DFT results

With r²SCAN+rVV10, we obtain for CsCuHgS2 in P2/c a cesium 5p occupation number per atom of 6.0, an occupied Cs 5p band center relative to the valence band maximum of -8.47 eV, a copper 3d occupation number per atom of 9.7, an occupied Cu 3d band center relative to the valence band maximum of -1.60 eV, a mercury 5d occupation number per atom of 10 and an occupied Hg 5d band center relative to the valence band maximum of -6.72 eV. With r²SCAN, we obtain for ScFe2BP in I4mm, No. 107 a theoretical energy band gap of 0.0 eV. With r²SCAN, we obtain for AgCo2Se4 in Fd-3m an interband contribution to ε2 at 0.5 eV of 18, an interband contribution to ε2 at 0.75 eV of 28, an interband contribution to ε2 at 1 eV of 10, an interband contribution to ε2 at 1.25 eV of 13, an interband contribution to ε2 at 1.5 eV of 17 and an interband contribution to ε2 at 2 eV of 16. With r²SCAN+rVV10, we obtain for GaCr2Te4 in Fd-3m a N(EF) including spin-orbit coupling of 0.30 per eV per atom. With r²SCAN+rVV10, we obtain for CsAuPuS3 in Cmcm, No. 63 an Au local moment of -0.07 μB and a Pu local moment of 4.14 μB. With r²SCAN, we obtain for Pd6AlTe in P4/mmm, No. 123 a bulk resistivity times mean free path along the axis where the product is largest of 46.2 ×10⁻¹⁶ Ω m². With r²SCAN, we obtain for Mg3Pt2Al in Fd-3m, No. 227 a formation energy from the elements of -0.9 eV atom⁻¹. With r²SCAN, we obtain for Zn2SnSiP4 in I-4, No. 82 a conduction-band effective mass of 0.49 m_e.